First-principles data

Within HSE06+D3, RbH2I (space group Pmmn) (on the lattice of CsH2I) is found to have a lowest optical phonon frequency at Γ (imaginary shown as negative) of -162.2 cm-1.

Within SevenNet-0 (machine-learned potential), Sr3TaVO8 (space group R3m) is found to have a lowest optical phonon frequency at Γ (imaginary shown as negative) of -125.1 cm-1.

CaMnF6 (space group R-3) (-4.5% uniaxial strain along [0001], other dimensions held) was studied in DFT-PBEsol, where its lowest optical phonon frequency at Γ (imaginary shown as negative) equals 91.90 cm-1.

Within SevenNet-0 (machine-learned potential), Na4H3F (space group I4/mmm) is found to have a lowest optical phonon frequency at Γ (imaginary shown as negative) of 120.9 cm-1.

Within DFT-r2SCAN, HfRhPdSn (space group F-43m) is found to have a lowest optical phonon frequency at Γ (imaginary shown as negative) of 63.09 cm-1.

L12 Pt3Ag was studied in DFT-r2SCAN, where its lowest optical phonon frequency at Γ (imaginary shown as negative) equals 120.9 cm-1.

Ti3GaC (space group Pm-3m) was studied in DFT-HSE06, where its lowest optical phonon frequency at Γ (imaginary shown as negative) equals 168.0 cm-1.

Within DFT-PBEsol, ordered In0.2Al0.8Sb (space group Imm2) (+3% biaxial strain in the (001) plane, other dimensions held) is found to have a lowest optical phonon frequency at Γ (imaginary shown as negative) of 44.56 cm-1.

1T-palladium ditelluride was studied in DFT-PBEsol, where its lowest optical phonon frequency at Γ (imaginary shown as negative) equals 81.04 cm-1.

Within PET-OMat-S (machine-learned potential), ordered Mg0.625Hg0.375S (space group P3m1) is found to have a lowest optical phonon frequency at Γ (imaginary shown as negative) of 18.86 cm-1.

Within PET-OMat-S (machine-learned potential), Pt3Te2 (space group R32) is found to have a lowest optical phonon frequency at Γ (imaginary shown as negative) of 82.76 cm-1.

Within SG4, Al4NP3 (space group P-4m2) is found to have a lowest optical phonon frequency at Γ (imaginary shown as negative) of 99.68 cm-1.